Within detailed balance with unit sticking on rev-vdW-DF2, SiBrI3 adsorbed on Si-terminated Mo5Si3(110) (remark: this method missed its lab check on binding energies) is found to have a log10 k_des (s⁻¹) at 200 °C of -9.2, a log10 k_des (s⁻¹) at 300 °C of -4.5 and a log10 k_des (s⁻¹) at 400 °C of -1.3.

the gas-phase dissociation SnMe3(NCO) → SnMe2(NCO) + CH3 was studied in CCSD(T)//ωB97X-D3(BJ) (remark: not checked against measurements), where its ΔE_diss(0 K) equals 3.00 eV.

Within r2SCAN, an O atom (bonded to 2 Ga and 1 Zn; 3.85 Å from the defect) (the higher in coupling of 2 such) at interstitial H (charge +1; as a hydroxyl; nearest metals Zn at 2.4 Å, Zn at 2.5 Å, Ga at 2.6 Å, Zn at 2.7 Å and Ga at 3.0 Å) in amorphous Ga-Zn-O with Ga:Zn = 2:1 (remark: such values missed their lab check; a learned potential made the glass; includes a lasting rearrangement of the glass) is found to have a ¹⁷O quadrupole coupling constant (C_Q) of 5.42 MHz and a quadrupole asymmetry parameter η of 0.36.

Within r2SCAN+rVV10, zinc blende GaN co-doped with 25% Be and 25% Ge on the cation sites (relaxed lattice parameters and positions (zero stress), one Ga24Be12Ge12N48 SQS, no configurational averaging) (remark: not checked against measurements) is found to have an energy referenced to the wurtzite polymorph of -4.8 meV per formula unit.

The reaction Te (adatom) + P (top layer) → Te (top layer) + P (adatom) (an adatom's exchange into the top layer) on unpassivated clean GaP(110) surface (1.25 nm² supercell) was studied in transition-state theory on rev-vdW-DF2//r2SCAN+rVV10 (remark: not checked against measurements), where its log10[k(400 °C)/s⁻¹] equals 6.2, its log10[k(550 °C)/s⁻¹] equals 7.4 and its log10[k(700 °C)/s⁻¹] equals 8.3.

Be on Si's site next to interstitial F in 4H-SiC (P63mc) (4H polytype, charge -1, on the Si site with 4 C at 1.89 to 1.90 Å, atom: Be with 1 F at 1.54 Å and 3 C at 1.80 to 1.87 Å, part of the defect) was studied in r2SCAN ΔSCF (remark: such values missed their lab check, which had only other elements), where its Be 1s XPS chemical shift vs. Be on the Si site (q = -2) equals 1.08 eV.

Within HISS, F-doped amorphous In-Zn-O (one F_O, In:Zn = 1:5) (on a fourfold-coordinated O site with Zn (2.02, 2.04, 2.05 Å) and In (2.30 Å) neighbors in the pristine host) (remark: a learned potential made the glass; not checked against measurements; one site in one model) is found to have a Fermi level, counted upwards from the conduction band minimum, at which the ion takes two electrons and parts into a neutral O vacancy and a distant ion (charge +1) of 0.29 eV.

A Zn atom (bonded to 4 O at 1.93 to 2.15 Å) in amorphous Ga-Zn oxide (Ga:Zn = 1:5) (defect-free, quenched sample 5) was studied in LAK on r2SCAN geometries (remark: such values missed their lab check; a learned potential made the glass), where its ⁶⁷Zn C_Q equals 25.2 MHz.

Within RPBE, Au_2 cluster on the clean RuAl(110) surface (adsorbed without reacting with the surface) (remark: the same calculation in r2SCAN+rVV10 missed its lab check) is found to have a heaped or upright form energy, taken relative to the flat-lying form of 1.14 eV.

the reaction SiH4* → SiH3* + H* on Si-terminated NiSi2(111) precovered with 1.7 PF3 per nm² (1.15 nm² cell) was studied in harmonic transition-state theory on RPBE//rev-vdW-DF2, where its common logarithm of the reaction probability per surface collision from the gas phase at 300 °C, layer blocking not included equals -10.3.

perovskite BaZrO3 with 1 La and 1 K for Ba per 8 formula units (most stable configuration found, fully relaxed, P-4m2 symmetry, pseudocubic a ≤ b ≤ c) was studied in PBEsol (remark: the same calculation in PBEsol on the r2SCAN+rVV10 structure missed its lab check), where its high-frequency dielectric constant along a equals 4.91, its high-frequency relative permittivity ε_∞ in the b direction equals 4.91 and its optical-frequency dielectric constant for E ∥ c equals 4.98.

Within DLPNO-CCSD(T)/CBS//B3LYP-D4 plus ωB97M-V/SMD solvation, the process HBr + AlCl2(AsH2)(H2O) → AsH3 + AlBrCl2(H2O) in the aqueous phase (pure water as a continuum only, non-dissociated solutes at 1 mol/L) (remark: checked against only a few measurements) is found to have a G(products) − G(reactants) at 25 °C of -106.6 kJ mol⁻¹.